r²SCAN predicts that Se7TeZn8 (No. 216) (temperature: 300 K) has a median mean free path of heat-carrying phonons of 160 nm, a median phonon group velocity (heat-carrying modes) of 2.1 km s⁻¹ and a median lifetime of the phonons responsible for heat conduction of 62 ps.